At the MS2 level, Si4Ge3C [P-43m, cubic] (-1% uniaxial strain along [111]) shows a DOS at the Fermi level of 0.029 states/eV per atom.

At the optB88-vdW level, Cd2MgCaCl8 [P2/m, monoclinic] (+1.12% shear strain between [010] and [100]) shows a conduction-band effective mass of 0.45 mₑ.

At the PBE level, SiGe3O8 [Immm, orthorhombic] (-1% biaxial strain in the (001) plane) (remark: doubtful) shows a harmonic mean of the directional hole effective masses of 1.345 mₑ.

At the SevenNet-0 (machine-learned potential) level, InScN2 [P4/mmm, tetragonal] shows a lowest optical-branch frequency at the BZ center (negative for an imaginary mode) of 152.8 cm^-1.

At the PET-OMAD-S (machine-learned potential) level, VAlC2 [P3m1, trigonal] (+2% biaxial strain in the (0001) plane, other dimensions held) shows an E_strained − E_unstrained of 12.80 meV atom⁻¹ and an average in-plane normal stress (+ tensile, − compressive) of 9.306 GPa.

According to HSE06, beta-Si3N4 (+3.6% uniaxial strain along [11-20]) has a theoretical Eg of 5.78 eV. Experiment gives unstrained Si3N4 (amorphous) a band gap of 5.0 eV (approximate value).

According to PBEsol, In3La [Pm-3m, cubic] has a volume of 25.9 Å³/atom.

According to LDA, tetragonal double perovskite CoIrSr2O6 has an electronic DOS in a window of about ±0.2 eV centered on the Fermi energy of 0.552 states/eV per atom, a spin polarization near the Fermi level of -44.77 % and a maximum spin magnetic moment on a single atom of 2.703 μ_B.